First-principles data

According to HSE06, a complex of Ga-site Sc and an interstitial F atom in wurtzite gallium mononitride (charge 0, spin 1/2, about Cs symmetry, nucleus: N with 3 Ga at 1.89 to 1.95 Å and 1 F at 2.17 Å, with the most spin) (remark: this charge is never the stable one) has a net p spin on the atom (in its PAW sphere) of 0.541 electrons.
At the binary-encounter-Bethe (BEB) theory on G0W0 levels//ωB97X-D3(BJ) level, gaseous Se(SiMe3) (name: (trimethylsilyl)selenium) (remark: this method missed its lab check) shows a peak total electron-impact ionization cross section of 17.7 Å².